Computed values

the 180° domain wall on (10-10) in wurtzite Al0.917Sc0.083N, the zigzag inversion boundary IDB*, one random arrangement of 216 sites by PBEsol on r2SCAN+rVV10 geometries (remark: not checked against measurements) → wall energy 208 mJ/m², mean barrier for the wall to move one step, held flat 465 mJ/m²
amorphous SiO$_{2}$ surface at a coverage of 4.1 Si-CH$_{3}$ groups per nm², F atom (bonded to C of the surface) of reacted F2 (split into F (on Si) and CH3F (with CH3 from the slab, with no bond to the surface)), areal coverage of 0.69 per square nanometer by r2SCAN on r2SCAN+rVV10 geometries (remark: one small patch, and a learned potential made the glass; other products may be lower) → Bader charge of F (ground state) -0.68 e, Bader charge of F (with the core hole, counting its charge) 0.07 e, adsorbate's gain of Bader electrons with the core hole (which overstates the charge transfer) 0.25
reaction Ir(acac)(CO)2(g) + 1/2 BH3(g) → Ir(s) + 1/2 BH2OC(CH3)(CHC(CH3)(O))(g) + 2 CHCOH(g) + 1/2 CO2(g), acac: acetylacetonate by rev-vdW-DF2 (remark: this method missed its lab check, putting depositions too far uphill) → electronic reaction energy 4.03 eV, reaction free energy with each gas at 1 bar (200 °C) 2.73 eV, reaction free energy with each gas at 1 bar (300 °C) 2.48 eV, reaction free energy with each gas at 1 bar (400 °C) 2.22 eV
InGaZnO$_{4}$ (space group P2/m), $\mathrm{Se_{O}}$ defect, cation-ordered model, O sublattice site surrounded by 2 Ga + 2 Zn at 2.03 Å on average, spin moment 1 μB at charge +1 and 0 μB at charge 0, higher-energy local minimum at charge 0 by HISS (remark: one charge is never the lowest (negative U); such values missed their lab check) → vertical emission energy if radiative (electron capture at charge +1) 1.48 eV, vertical photoionization energy (electron release from charge 0) 3.22 eV, vertical emission energy if radiative (hole capture at charge 0) 0.82 eV, vertical photoionization energy (hole release from charge +1) 2.57 eV
fluorinated α-Al$_{2}$O$_{3}$(0001) with 15.3 F/nm², reaction Al* + 3 F* + 3 C2H6(g) → Al vacancy + Al(C2H5)3(g) + 3 HF(g) at a top Al atom (originally bonded to 3 O and 3 F), periodic surface cell, 1.37 nm² in area by ωB97M-V//r2SCAN+rVV10 (remark: r2SCAN+rVV10 missed its lab check on which materials etch) → overall reaction energy per atom removed 10.75 eV
EtSH adsorbed on hydroxylated monoclinic HfO2(001), with 7.6 bridging OH per nm², coverage 0.95 per nm², intact by HSE06-D3//r2SCAN+rVV10 (remark: not checked against measurements) → adsorption energy (negative if bound) -0.97 eV
ZnO, $\mathrm{Sb_{Zn}}$ defect, charge +2, spin 1/2, about C3v symmetry, nucleus: O with 4 Zn at 1.97 to 2.05 Å, 3.11 Å from the atom with the most spin by PBEsol on HSE06 geometries (remark: this charge is never the stable one) → isotropic ¹⁷O hyperfine coupling a -9.13 MHz, axial ¹⁷O hyperfine coupling b (A∥ = a + 2b) -2.92 MHz, quadrupole coupling eQVzz/h of ¹⁷O 0.37 MHz, net spin on the atom (in its Voronoi cell) 0.020 electrons
Si(100)-(2×1):Cl with one Cl on each dimer atom, etch step (*Si)GeCl3 + Cl(g) → *Si• + GeCl4(g) (Cl• breaking the last Ge-Si back bond, from the Ge side; once the site has reacted with 2 Cl2; Ge in place of the reacting Si atom), periodic surface cell, 1.18 nm² in area by HSE06-D3(BJ)//r2SCAN+rVV10 (remark: not checked against measurements; includes the strain of a crowded layer; its electronic state is in doubt) → desorption energy of the gaseous product 0.42 eV